| Compound | Symmetry | Method | Remark | V/N [Å³ per atom] |
|---|---|---|---|---|
| GaAl3N2As2 | Cmm2 | PET-OMat-S (machine-learned potential) | - | 16.3 |
| Sc2Zr3N4 | P-3m1 | r2SCAN+D3(BJ)-ATM | - | 13.0 |
| HfSeHBr | R3m | rVV10 | - | 19.3 |
| In3GaSe3S | P1 | HSE06+D3 | - | 28.0 |
| SrCaW2O8 | P2 | DFT (PBEsol) | - | 13.2 |
| Sr4PBr5 | C2/m | MACE-MPA-0+D3(BJ) (machine-learned potential) | - | 34.3 |
| Sn5S6 | C2/m | r2SCAN+D3(BJ) | - | 25.9 |
| Cs2AgCl7 | I4/mmm | hybrid DFT (HSE06) | - | 33.0 |
| LuMnRuSi2 | I-4m2 | hybrid DFT (HSE06) | - | 16.0 |
| In3GaAs2Sb2 | Amm2 | WC | - | 29.8 |
| In3AlP2As2 | Fmm2 | vdW-DF2 | - | 28.3 |
| Y2CrMnO6 | P2_1/c | DFT (PBEsol) | not the ground state | 10.9 |
| CrCo3 | I4/mmm | MEAM (force field) | - | 11.1 |
| GdCd2 | P6/mmm | SevenNet-0 (machine-learned potential) | - | 25.2 |
| Cs2TeCl4I2 | I4/mmm | r2SCAN+D3(BJ)-ATM | - | 36.6 |
| BaIr4In6 | I-42m | PET-MAD-S 1.6 (machine-learned potential) | - | 22.6 |
| Zn2Hg2TeSe3 | Cm | hybrid DFT (HSE06) | - | 27.7 |
| Sr3CaAl4O10 | P1 | SevenNet-0 (machine-learned potential) | - | 12.7 |
| SnTi2Se6 | P-31m | rev-vdW-DF2 | - | 23.3 |
| Zr2MoGe2 | P4/mbm | hybrid DFT (HSE06) | - | 17.7 |
| Hg2Zn3Se3Te2 | R3m | DFT (r2SCAN) | - | 27.7 |
| Al6AsN5 | P31m | DFT (r2SCAN) | - | 11.9 |
| Sc3CuCd3Si2 | P-62m | DFT (PBEsol) | - | 18.1 |
| Ba3Pd3GaSi2Ge6 | Fmm2 | DFT (r2SCAN) | - | 21.4 |
| ZnCdGe2N4 | Pc | DFT (r2SCAN) | - | 12.3 |
| La3CoGa3Ge2 | P-62m | DFT (PBEsol) | - | 21.2 |
| W2P3 | C2/m | DFT (PBEsol) | - | 15.1 |
| Sr2SbBr | I4_1/amd | PET-OMAD-S (machine-learned potential) | - | 34.7 |
| MgCd3TeSe3 | P1 | DFT (PBEsol) | - | 29.2 |
| ZnGaSnSb3 | Imm2 | DFT (PBEsol) | - | 30.3 |
| YRu2GeSi | I4mm | DFT (r2SCAN) | - | 17.1 |
| BaSr2Si3O9 | R3m | rigid-ion Morse (force field) | - | 11.7 |